First-principles data

At the PBEsol on r²SCAN+rVV10 geometries level, a perovskite CaTiO$_{3}$/CaHfO$_{3}$ (110) superlattice (P21/c phase, stress-free 1/1 cation-layer sequence, a ≤ b along the pseudocubic axes) (remark: not checked against measurements) shows an average Born effective charge of Ca along the a axis of 2.48 e, a mean Born effective charge Z*$_{bb}$ of Ca of 2.41 e, a mean Z*$_{cc}$(Ca) of 2.43 e, an average Born effective charge of Hf along the a axis of 6.09 e, a mean Born effective charge Z*$_{bb}$ of Hf of 6.20 e and a mean Z*$_{cc}$(Hf) of 5.57 e.